crystal  case  method  result
gaseous Cu(PF3)  name: (trifluorophosphine)copper  ωB97X-D3(BJ)  vibrational zero-point energy 0.257 eV; lowest vibrational frequency in the harmonic approximation 39 cm^-1; harmonic wavenumber of the highest-frequency mode 910 cm^-1
gaseous S(OH)(OEt)⁻  doublet, rearranged, anion of: ethoxo(hydroxo)sulfur  ωB97X-D3(BJ)  vibrational zero-point energy 2.285 eV
gaseous BMe2(OEt)⁺  doublet, cation of: ethoxydimethylborane  ωB97X-D3(BJ)  vibrational zero-point energy 3.982 eV
gaseous HfMe3⁺  singlet, cation of: trimethylhafnium  ωB97X-D3(BJ)  vibrational zero-point energy 2.782 eV